{"formula": "Y2CuGe6", "sg": "Amm2", "xc": "r2SCAN", "crystallographic density Dx [g/cm³]": 6.42}
{"formula": "K2ZnBr3Cl", "sg": "P21/m", "xc": "r2SCAN+rVV10", "crystallographic density Dx [g/cm³]": 3.23}
{"formula": "TaInBiO6", "sg": "No. 102", "xc": "r2SCAN", "crystallographic density Dx [g/cm³]": 8.37}
{"formula": "Ba2ZnIn7", "sg": "P-4m2", "xc": "r2SCAN", "crystallographic density Dx [g/cm³]": 6.53}
{"formula": "PdC6N4H8Cl2", "sg": "No. 2", "xc": "r2SCAN+rVV10", "crystallographic density Dx [g/cm³]": 2.28}
{"formula": "GaBaSbO5", "sg": "No. 15", "xc": "r2SCAN", "crystallographic density Dx [g/cm³]": 5.95}
{"formula": "SnPd4Ba2Sb3", "sg": "No. 115", "xc": "r2SCAN", "crystallographic density Dx [g/cm³]": 8.04}
{"formula": "Ta3C2", "sg": "No. 164", "xc": "r2SCAN", "crystallographic density Dx [g/cm³]": 14.8}